| Crystal | Case | Method | Result |
|---|---|---|---|
| gaseous HfCl(OMe)2 | name: chlorodimethoxohafnium | ωB97X-D3(BJ) | q_Hirshfeld(Hf) 0.65 e; q_Hirshfeld(Cl) -0.26 e; Hirshfeld charge per OMe ligand -0.20 e; Hirshfeld N_α − N_β for the Hf atom 0.94; Hirshfeld N_α − N_β for the Cl atom 0.02; Hirshfeld spin population ρ_s of each OCH₃ ligand 0.02 |
| gaseous HfCl4(NCMe)⁻ | doublet, anion of: (acetonitrile)tetrachlorohafnium | ωB97X-D3(BJ) | q_Hirshfeld(Hf) 0.56 e; Hirshfeld q_min(Cl) -0.35 e; maximum Hirshfeld atomic charge q_max(Cl) -0.27 e; Hirshfeld charge on the acetonitrile ligand -0.34 e; Hirshfeld N_α − N_β for the Hf atom 0.14; lowest Hirshfeld spin population among the chlorine atoms 0.00 |